DFT results

Calculations on H2 adsorbed on a full inhibitor layer of octylphosphonic acid (bound by OctPO3H2 + OH* → PC8H18O3* + H2O; 4.1 per nm²) on amorphous SiO2 with 4.1 OH/nm² (1.45 nm² cell) with rev-vdW-DF2//r2SCAN+rVV10 (remark: r2SCAN+rVV10 missed its lab check on layers' densities and losses; one patch of a glass that a learned potential made; the reference surface relaxed to a lower form; the slab has a lower form) yield an energy of molecular adsorption, with negative values meaning bound of -0.05 eV.

Calculations on butylsilane adsorbed on amorphous HfO2 with 6.7 OH/nm² (1.19 nm² cell) with r2SCAN+rVV10 (remark: not checked against measurements; one patch of a glass that a learned potential made) yield an energy of molecular adsorption, with negative values meaning bound of -0.85 eV.

Calculations on the reaction N-H* + RuCp2 → N-Ru(C5H5)* + CpH (RuCp2 = bis(cyclopentadienyl)ruthenium) on NH-covered TiN(111) with one group on every site that the next nitrogen layer would occupy (0.93 nm² cell) with r2SCAN+rVV10 (remark: not checked against measurements; the gaseous product is hardly bound there) yield an E(adsorbed products) − E(separated reactants) of 1.81 eV.

Calculations on the reaction Ru(EtCp)2 → C14H17Ru* + H* (by C-H scission; Ru(EtCp)2 = bis(ethylcyclopentadienyl)ruthenium) at a full inhibitor layer of (tert-butyl)(dimethylamino)dimethylsilane (bound by SiMe2(tBu)(NMe2) → SiC8H20N* + ½ H2; 1.9 per nm²) on clean Ru(0001) (1.57 nm² cell, gas at 10 Pa) with transition-state theory on r2SCAN+rVV10 (remark: not checked against measurements; an unconfirmed saddle; assumes that the H is carried off; the inhibitors move aside, over an unknown barrier; with estimated vibrations) yield a lg(r_net / s⁻¹) per site, competing pathways excluded, T = 150 °C of -11.2, a lg(r_net / s⁻¹) per site, competing pathways excluded, T = 250 °C of -9.3 and a lg(r_net / s⁻¹) per site, competing pathways excluded, T = 350 °C of -8.1.

Calculations on MoO2Cl2 adsorbed on a full inhibitor layer of aniline (bound by aniline → C6H6N* + ½ H2; 3.5 per nm²) on W(110), with half a layer of O in threefold hollows (2×1) (1.70 nm² cell, gas at 10 Pa) with transition-state theory on rev-vdW-DF2//r2SCAN+rVV10 (remark: not checked against measurements; with estimated vibrations) yield a log10 of the equilibrium site occupancy (fraction of sites) by the intact molecule at 400 °C, neglecting reactions of -10.9.